Calculated properties

compound; symmetry; method; formation energy per atom [eV/atom]
BaMgSn2Se6; #12; r2SCAN; -0.9
Zr2CuSi; #119; r2SCAN; -0.6